First-principles data

## cyclo[C(CHC)CHCHCHCHCH] adsorbed on Ru(0001)
rev-vdW-DF2 results
shortest adsorbate-to-substrate C–Ru bond distance: 2.02 Å
longest carbon-carbon bond length in the adsorbate: 1.46 Å